First-principles data

Pd$_{4}$AlSi (palladium aluminum silicide) in Pnma, (114) slab; r²SCAN; surface formation energy: 1.5 J m-2
Mo2GaC MAX phase in P63/mmc; DFT-LDA; magnetic moment: 0.0 μ_B/atom
orthorhombic NaTaO3 in Pnma, neutral O vacancy; r²SCAN; vacancy-induced change in total magnetic moment: 0.00 μB
NbMn2 in P63/mmc; r²SCAN; calculated density: 7.63 g cm⁻³; formation energy with respect to competing phases: -27 meV per atom; E$_{coh}$: 4.34 eV per atom; DOS(E$_{F}$): 0.78 per eV per atom